Calculations on Hf2Ni in I4/mcm with HSE (remark: without LO-TO splitting) yield a top zone-centre optical mode of 208 cm^-1.
With GGA-PBEsol, we obtain for LuYRbF₇ in Amm2, no. 38 (remark: without LO-TO splitting) a top zone-centre optical mode of 506 cm^-1.
With r²SCAN, we obtain for PtIrRuV in Pmmm, no. 47 (using the VFeIrPt cell parameters) (remark: without LO-TO splitting) a top zone-centre optical mode of 249 cm^-1.
Calculations on IrSnF₆ in R3̄, no. 148 (using the PbIrF₆ cell parameters) with GGA-PBEsol (remark: without LO-TO splitting) yield a top zone-centre optical mode of 532 cm^-1.
Calculations on PdPt₅ in Cmmm, no. 65 (shear strain of +1.5% between the [001] and [100] directions) with GGA-PBEsol (remark: without LO-TO splitting) yield a top zone-centre optical mode of 207 cm^-1.
Calculations on Bi₂FeBa₃O₉ in P3̄m1, no. 164 (pressure: 1.5 GPa) with GGA-PBEsol (remark: without LO-TO splitting) yield a top zone-centre optical mode of 541 cm^-1.
With r²SCAN, we obtain for BiCd₂SbO₆ in R3̄, no. 148 (using the Zn₂BiSbO₆ cell parameters) (remark: without LO-TO splitting) a top zone-centre optical mode of 741 cm^-1.
Calculations on Cu₂Na₂SSe in Amm2, no. 38 with MACE-MPA-0+D3(BJ) (machine-learned potential) (remark: without LO-TO splitting) yield a top zone-centre optical mode of 422 cm^-1.